Calculations on La2Rh4AuAs3 [No. 115] with DFT-r2SCAN yield a DOS near E_F (about ±0.4 eV) of 0.550 states/eV per atom. With DFT-PBEsol, we obtain for Sr2MgCu3As4 [No. 115] a DOS near E_F (about ±0.4 eV) of 0.163 states/eV per atom. With DFT-PBEsol, we obtain for neutral Pd on the In site in PdCu4In [No. 216] (24 atoms/cell) a DOS near E_F (about ±0.4 eV) of 0.395 states/eV per atom. Calculations on a Pt dopant on a Co site in La3Co2Sn7 [No. 10] (1 out of 4) with DFT-PBEsol yield a DOS near E_F (about ±0.4 eV) of 0.592 states/eV per atom. Calculations on neutral Se on the S site (site 3 of 3) in TiPt4S3Se7 [No. 156] (45 atoms/cell) with rev-vdW-DF2 (remark: doubtful: the average over energy may be far from the value at the Fermi level itself, and can even change the other way) yield a DOS near E_F (about ±0.4 eV) of 0.248 states/eV per atom. Calculations on a F dopant on a N site in Zr4BN2 [No. 63] (1 out of 12) with DFT-PBEsol yield a DOS near E_F (about ±0.4 eV) of 0.433 states/eV per atom. With r2SCAN+rVV10, we obtain for a Ga dopant on a Zn site (8-fold site) in YNiZn4 [No. 187] (doped with 4.17% gallium) a DOS near E_F (about ±0.4 eV) of 0.490 states/eV per atom. Calculations on a Ni dopant on an Ag site in Ca2Ag6Zn [No. 164] (1 out of 18) with DFT-r2SCAN yield a DOS near E_F (about ±0.4 eV) of 0.374 states/eV per atom. Calculations on Ti2CuAl [No. 156] with HISS yield a DOS near E_F (about ±0.4 eV) of 0.589 states/eV per atom. With r2SCAN+SOC, we obtain for Au8Cu3 [No. 12] a DOS near E_F (about ±0.4 eV) of 0.292 states/eV per atom. With AM05, we obtain for L12 Ni3Ge a DOS near E_F (about ±0.4 eV) of 0.707 states/eV per atom. With DFT-r2SCAN, we obtain for a neutral As monovacancy (site 1 of 3) in In4AlN2As3 [No. 1] (30 atoms/cell) a DOS near E_F (about ±0.4 eV) of 0.134 states/eV per atom. Calculations on neutral Sn on the Ag site (site 1 of 3) in Ag3In4Sn [No. 156] (32 atoms/cell) with r2SCAN+SOC yield a DOS near E_F (about ±0.4 eV) of 0.389 states/eV per atom. Calculations on C substituting for N (next to 2 Hf, 1 Nb and 3 Zr) in HfZr2NbN4 [P2/m] (1 in 16) with HSE12s yield a DOS near E_F (about ±0.4 eV) of 0.305 states/eV per atom. Calculations on Si substituting for Ag (site 1 of 2) in 4H-Ag [P63/mmc] (1 in 36) with r2SCAN+SOC yield a DOS near E_F (about ±0.4 eV) of 0.263 states/eV per atom. Calculations on Cr substituting for Fe (9-fold site) in Fe3Al4 [I4/mmm] (1 in 15) with DFT-r2SCAN (remark: doubtful) yield a DOS near E_F (about ±0.4 eV) of 0.370 states/eV per atom, a near-E_F spin polarization of 3.76 %, a net magnetic moment of the simulation cell (spin only) of 15.45 μ_B and a maximum site-projected spin moment of 2.412 μ_B.